Simulation summary

SnSiO4 (space group P21/c), -2.4% biaxial strain in the (001) plane
functional: PET-OMAD-S (machine-learned potential)
cell volume per atom: 10 A^3/atom

VSnS2Se2 (space group P3m1), +0.8% biaxial strain in the (0001) plane
functional: DFT-LDA
cell volume per atom: 21 A^3/atom